Compound & Theory & Remark & Activation barrier from reactants adsorbed at infinite separation [eV] \\
\hline
CH$_{2}$C(CH$_{2}$)CHO* + O* → CH$_{2}$C(CH$_{2}$)CO* + OH* step on the (0001) surface of Ru & r2SCAN+rVV10//rev-vdW-DF2 & the same calculation in rev-vdW-DF2 missed its lab check & 1.63 \\
Mo(CH$_{2}$CHCH$_{2}$)* + H* -> Mo* + CH$_{3}$CHCH$_{2}$* on molybdenum(321) & optB88-vdW//rev-vdW-DF2 & the same calculation in rev-vdW-DF2 missed its lab check; the saddle is only one stage's, and another may be higher; DFT didn't follow the whole path & 1.22 \\
RhCl(CO)$_{2}$* + O* → RhCl(CO)* + CO$_{2}$* step on the (111) surface of Rh & r2SCAN+rVV10//rev-vdW-DF2 & the same calculation in rev-vdW-DF2 missed its lab check; the saddle is only one stage's, and another may be higher; a lower path, on which other bonds change too, may exist; DFT didn't follow the whole path; the slab's lower magnetic state isn't used & 1.86 \\